Simulation summary

PBEsol on r2SCAN geometries predicts that the recoil ejection of SiF from the surface of H-terminated Si(111) (initially one H per surface Si) with 0.9 H atoms per nm² replaced by F (1.15 nm² cell, 0 K, initial velocity along the outward normal given to the whole SiF unit, which is anchored by 3 Si-Si bonds and whose Si sits 1.63 Å below the top atom) (remark: the same calculation in r2SCAN missed its lab check on differences between elements' cohesive energies) has an energy to remove a neutral SiF fragment to infinity without any relaxation of 6.10 eV.
r2SCAN meta-GGA predicts that the recoil ejection of F from the surface of Si0.5Ge0.5(100)-(2×1), with one H on each dimer atom, then modified (H replaced by F: 3.3 per nm²) (F recoil perpendicular to and away from the surface, outermost site, 1 F–Si surface bond, cell area 1.22 nm², 0 K) (remark: not checked against measurements) has a rigid dissociation energy for loss of neutral F (no atoms relaxed) of 5.84 eV.